{"compound": "PdBi3", "space_group": "Ccce", "method": "r2SCAN", "average volume per atom [Å³/atom]": 27.6}
{"compound": "Ti4NiGa10Ge", "space_group": "I4/mmm", "method": "r2SCAN", "calculated electronic band gap [eV]": 0.00}